Computed values

With LC-ωPBE-D3(BJ)/SMD//B3LYP-D4 with no outer waters, we obtain for the aqueous equilibrium [Rh(NH3)5(H2O)]³⁺ + NH3 ⇌ [Rh(NH3)6]³⁺ + H2O (remark: the same calculation in ωB97M-V/SMD missed its lab check; the method's mean absolute error on like measurements is 10.4 log units) a log K for binding at 25 °C of 10.6. Calculations on the aqueous equilibrium [Cu(CN)(H2O)3] + CN⁻ ⇌ [Cu(CN)2(H2O)]⁻ + 2 H2O (ligand, in any protonation state: cyanide) with LC-ωPBE-D3(BJ)/SMD//B3LYP-D4 with no outer waters (remark: the same calculation in ωB97M-V/SMD missed its lab check; the method's mean absolute error on like measurements is 10.4 log units) yield a log K for binding at 25 °C of 17.6. With r²SCAN-D4/SMD//B3LYP-D4 with no outer waters, we obtain for [Mn(H₂O)₆]³⁺(aq) + H₂PO₄⁻(aq) ⇌ [Mn(H₂PO₄)(H₂O)₅]²⁺(aq) + H₂O (ligand, in any protonation state: phosphate) (remark: the same calculation in ωB97M-V/SMD missed its lab check; the method's mean absolute error on like measurements is 10.1 log units) a log K for binding at 25 °C of 16.7. With LC-ωPBE-D3(BJ)/SMD//B3LYP-D4 with no outer waters, we obtain for the reaction [Mo(H₂O)₆]³⁺ + C₅H₇O₂⁻ ⇌ [Mo(C₅H₇O₂)(H₂O)₄]²⁺ + 2 H₂O in aqueous solution (ligand, in any protonation state: acetylacetonate) (remark: the same calculation in ωB97M-V/SMD missed its lab check; the method's mean absolute error on like measurements is 10.4 log units) a log K for binding at 25 °C of 25.2. With r²SCAN-D4/SMD//B3LYP-D4 with no outer waters, we obtain for the reaction [In(C₆H₄O₂)₂(H₂O)₂]⁻(aq) + C₆H₄O₂²⁻(aq) ⇌ [In(C₆H₄O₂)₃]³⁻(aq) + 2 H₂O (ligand, in any protonation state: catecholate) (remark: the same calculation in ωB97M-V/SMD missed its lab check; the method's mean absolute error on like measurements is 10.1 log units) a log K for binding at 25 °C of 19.7. Calculations on the displacement of 3 H₂O from aqueous [Ga(H₂O)₆]³⁺ by one C₆H₁₈N₄ to form [Ga(C₆H₁₉N₄)(OH)(H₂O)₂]³⁺ (ligand, in any protonation state: triethylenetetramine) with ωB97M-V/C-PCM//B3LYP-D4 with no outer waters (remark: the same calculation in ωB97M-V/SMD missed its lab check) yield a log K for binding at 25 °C of 45.1. Calculations on the ligand exchange reaction [Cu(NH₂OH)₂(H₂O)₄]²⁺ + NH₂OH → [Cu(NH₂OH)₃(H₂O)₃]²⁺ + H₂O in water (ligand, in any protonation state: hydroxylamine) with ωB97M-V/C-PCM//B3LYP-D4 with no outer waters (remark: the same calculation in ωB97M-V/SMD missed its lab check) yield a log K for binding at 25 °C of 2.2. Calculations on the aqueous equilibrium [VO(H2O)5]²⁺ + SO4²⁻ ⇌ [VO(SO4)(H2O)4] + H2O (ligand, in any protonation state: sulfate) with ωB97M-V/C-PCM//B3LYP-D4 with no outer waters (remark: the same calculation in ωB97M-V/SMD missed its lab check) yield a log K for binding at 25 °C of 23.8. Calculations on the reaction [Cu(H₂O)₆]²⁺ + C₅H₈NO₂⁻ ⇌ [Cu(C₅H₈NO₂)(H₂O)₄]⁺ + 2 H₂O in aqueous solution (ligand, in any protonation state: L-prolinate) with ωB97M-V/C-PCM//B3LYP-D4 with no outer waters (remark: the same calculation in ωB97M-V/SMD missed its lab check) yield a log K for binding at 25 °C of 23.8. Calculations on the conversion of aqueous [Au(NO₃)(H₂O)₃]²⁺ to [Au(NO₃)₂(H₂O)₂]⁺ by uptake of NO₃⁻ and loss of H₂O (ligand, in any protonation state: nitrate) with PBE0-D3(BJ)/SMD//B3LYP-D4 with no outer waters (remark: the same calculation in ωB97M-V/SMD missed its lab check; the method's mean absolute error on like measurements is 10.0 log units) yield a log K for binding at 25 °C of 9.6. With PBE0-D3(BJ)/SMD//B3LYP-D4 with no outer waters, we obtain for the aqueous equilibrium [Pt(SO4)(H2O)3] + SO4²⁻ ⇌ [Pt(SO4)2(H2O)2]²⁻ + H2O (ligand, in any protonation state: sulfate) (remark: the same calculation in ωB97M-V/SMD missed its lab check; the method's mean absolute error on like measurements is 10.0 log units) a log K for binding at 25 °C of 11.4. With DLPNO-CCSD(T)/CBS//B3LYP-D4 plus ωB97M-V/SMD solvation with no outer waters, we obtain for the aqueous equilibrium [Sn(H2O)5]²⁺ + NH2OH ⇌ [Sn(NH2OH)(H2O)4]²⁺ + H2O (ligand, in any protonation state: hydroxylamine) (remark: the same calculation in ωB97M-V/SMD missed its lab check; the method's mean absolute error on like measurements is 9.5 log units) a log K for binding at 25 °C of 5.0.